Relaxed structures from a DFT study of the etch step (*O)SiF3 + H(g) → *OH + SiF3(g) (H• breaking the last Si-O back bond, from the O side; once the site has reacted with 2 HF) on amorphous SiO2 with 4.1 OH per nm²

They can include metastable forms, forms that only their symmetry keeps from distorting, and reference structures, such as a clean host or a free molecule. Many lattices were held, and may come from another functional. Learned potentials proposed many of the starting structures, and made any amorphous part.

A slab (3 F, 14 H, 59 O and 29 Si atoms, net moment 1 μB), relaxed in r2SCAN+rVV10 with the first 34 atoms held:
105
Lattice="12.0481 0 0 -0.1842 12.0409 0 0 0 25" pbc="T T F"
H 6.495 8.504 6
H 1.397 2.37 6.221
H 5.891 4.253 6.189
H 11.44 11.547 6.235
O 0.269 11.591 6.618
O 0.771 2.226 6.933
O 8.161 3.645 7.092
H 10.633 4.226 7.212
Si 6.606 3.958 7.436
Si 6.571 8.685 7.449
Si 0.771 0.764 7.654
O 7.192 10.182 7.744
H 2.94 4.14 7.884
Si 9.444 3.98 8.027
O 5.941 2.668 8.148
O 7.549 7.546 8.092
O 5.076 8.57 8.086
O 2.237 0.405 8.21
O 6.488 5.182 8.481
O 9.145 0.083 8.704
O 11.695 0.874 8.784
O 9.067 5.368 8.81
O 3.884 10.753 8.875
O 9.703 2.679 8.951
Si 7.654 6.183 8.968
Si 7.948 10.878 9.001
Si 3.326 0.06 9.347
Si 10.2 1.178 9.301
Si 4.285 9.267 9.312
O 8.806 9.659 9.647
O 2.968 8.441 9.835
O 6.863 11.426 10.101
O 5.329 9.28 10.562
O 2.308 11.819 10.685
Si 2.946 4.268 9.35
O 2.967 5.867 9.494
O 4.482 1.15 9.661
Si 5.347 2.52 9.65
O 4.316 3.706 10
O 1.715 3.575 10.184
O 7.343 6.472 10.525
Si 2.869 7.022 10.589
O 6.579 2.671 10.689
O 10.268 1.043 10.906
Si 9.27 9.522 11.196
O 1.455 6.798 11.351
O 10.819 9.9 11.386
O 4.172 7.035 11.57
Si 1.284 3.247 11.727
Si 7.149 11.528 11.71
O 11.722 3.066 11.797
O 9.016 8.038 11.754
O 9.042 3.148 11.909
Si 4.991 8.411 11.919
Si 10.373 2.201 12.041
Si 7.525 2.539 12
Si 7.688 7.132 11.951
O 7.778 0.957 12.147
O 8.378 10.548 12.066
Si 2.057 0.273 12.152
O 2.04 1.898 12.249
O 0.363 11.782 12.322
O 6.44 8.023 12.504
O 1.698 4.525 12.665
Si 11.645 10.41 12.67
O 5.954 11.174 12.748
Si 1.221 6.077 12.786
O 4.007 9.235 12.895
O 8.005 6.038 13.08
O 0.601 9.212 13.067
O 6.755 3.064 13.321
O 11.743 6.133 13.35
O 2.794 11.605 13.28
O 10.413 1.485 13.488
O 2.042 7.04 13.831
H 7.223 3.654 13.948
O 10.669 10.856 13.9
Si 3.441 10.288 13.986
Si 1.291 8.419 14.313
H 6.573 1.457 14.394
Si 6.095 11.234 14.397
Si 10.754 0.315 14.537
Si 8.24 6.213 14.681
O 6.699 0.655 14.933
Si 11.303 6.539 14.885
O 9.728 6.814 14.936
O 2.357 9.48 14.913
O 7.165 10.133 14.947
O 4.642 10.771 14.941
H 8.081 10.435 15.007
O 8.07 4.667 15.161
O 0.075 0.77 15.277
O 0.093 7.902 15.288
H 7.152 8.115 15.267
O 7.164 7.155 15.413
O 9.52 0.185 15.596
O 11.593 5.34 15.934
H 0.422 0.234 15.994
H 8.228 4.371 16.061
H 0.449 5.095 16.142
H 9.622 9.276 16.226
F 8.341 2.297 16.673
Si 8.898 0.845 16.91
F 7.601 11.972 17.514
F 10.027 0.992 17.996

A slab (3 F, 14 H, 59 O and 29 Si atoms, net moment 1 μB), relaxed in r2SCAN+rVV10 with the first 34 atoms held:
105
Lattice="12.0481 0 0 -0.1842 12.0409 0 0 0 25" pbc="T T F"
H 6.495 8.504 6
H 1.397 2.37 6.221
H 5.891 4.253 6.189
H 11.44 11.547 6.235
O 0.269 11.591 6.618
O 0.771 2.226 6.933
O 8.161 3.645 7.092
H 10.633 4.226 7.212
Si 6.606 3.958 7.436
Si 6.571 8.685 7.449
Si 0.771 0.764 7.654
O 7.192 10.182 7.744
H 2.94 4.14 7.884
Si 9.444 3.98 8.027
O 5.941 2.668 8.148
O 7.549 7.546 8.092
O 5.076 8.57 8.086
O 2.237 0.405 8.21
O 6.488 5.182 8.481
O 9.145 0.083 8.704
O 11.695 0.874 8.784
O 9.067 5.368 8.81
O 3.884 10.753 8.875
O 9.703 2.679 8.951
Si 7.654 6.183 8.968
Si 7.948 10.878 9.001
Si 3.326 0.06 9.347
Si 10.2 1.178 9.301
Si 4.285 9.267 9.312
O 8.806 9.659 9.647
O 2.968 8.441 9.835
O 6.863 11.426 10.101
O 5.329 9.28 10.562
O 2.308 11.819 10.685
Si 2.95 4.269 9.349
O 2.968 5.867 9.495
Si 5.347 2.519 9.649
O 4.48 1.151 9.66
O 4.319 3.708 10
O 1.721 3.568 10.178
O 7.343 6.468 10.526
Si 2.868 7.022 10.591
O 6.579 2.666 10.686
O 10.27 1.047 10.907
Si 9.267 9.521 11.197
O 1.452 6.796 11.349
O 10.814 9.903 11.395
O 4.17 7.037 11.571
Si 1.285 3.247 11.72
O 9.017 8.035 11.75
Si 7.147 11.529 11.711
O 11.72 3.077 11.784
O 9.038 3.157 11.898
Si 7.689 7.131 11.95
Si 4.99 8.412 11.921
Si 10.371 2.214 12.032
Si 7.525 2.537 11.997
O 7.788 0.957 12.144
O 8.369 10.541 12.069
Si 2.053 0.267 12.153
O 2.029 1.895 12.255
O 0.359 11.781 12.317
O 6.44 8.018 12.504
O 1.698 4.523 12.659
Si 11.633 10.417 12.683
O 5.949 11.186 12.749
Si 1.215 6.074 12.785
O 4.01 9.239 12.897
O 8.014 6.04 13.081
O 0.579 9.216 13.092
O 6.752 3.059 13.316
O 11.728 6.125 13.33
O 2.79 11.6 13.28
O 10.419 1.522 13.492
O 2.027 7.043 13.827
H 7.214 3.657 13.941
O 10.651 10.883 13.9
Si 3.438 10.286 13.993
Si 1.284 8.42 14.325
H 6.575 1.454 14.395
Si 6.093 11.234 14.398
Si 10.756 0.338 14.536
Si 8.243 6.206 14.682
O 6.697 0.654 14.936
Si 11.322 6.524 14.87
O 2.364 9.467 14.916
O 7.163 10.129 14.944
O 4.641 10.773 14.944
O 9.741 6.776 14.954
H 8.085 10.414 14.977
O 8.054 4.658 15.154
O 0.111 0.622 15.292
O 0.087 7.89 15.3
H 7.158 8.112 15.277
O 7.175 7.152 15.421
H 0.361 1.525 15.501
O 9.514 0.255 15.589
O 11.764 5.287 15.83
H 8.113 4.366 16.066
H 9.67 9.355 16.375
F 8.253 2.316 16.669
H 0.127 5.503 16.67
Si 8.87 0.885 16.903
F 7.613 11.972 17.516
F 9.99 1.1 17.987
